First-principles data

At the r2SCAN level, a Zn atom (neighbours O at 1.86, 1.97 and 2.12 Å; H at 1.78 Å; nearest metal In at 3.02 Å; 1.78 Å from the defect) at an O vacancy holding one H (charge 0; as H on metal; the missing O was bonded to 1 In, 1 Ga and 2 Zn; nearest metals Ga at 2.0 Å, Zn at 2.2 Å, In at 2.3 Å, Zn at 2.4 Å and In at 3.5 Å) in amorphous InGaZnO4 (remark: a learned potential made the glass; it may ionize in a larger cell; this form is never the stable one in HSE06) shows a l = 0 component of the spin population in the atom's PAW augmentation sphere of 0.003 electrons, a p-orbital spin population in the atom's PAW sphere of 0.006 electrons and a d component of the site-projected spin magnetisation (PAW sphere) of 0.003 electrons.